DFT results

Within HSE06 hybrid DFT, SrMg3C8 [Cm] is found to have an average distance from Mg to its 9 nearest neighbors of 2.566 angstrom and an average distance from Sr to its 9 nearest neighbors of 2.733 angstrom.